[r²SCAN+rVV10] one Nb atom on free-standing monolayer 1H-MoS2 with Nb in place of one Mo, TS for passing through the sheet: shortest Nb-Nb distance = 2.87 Å, structural deformation energy of the sheet = 7.41 eV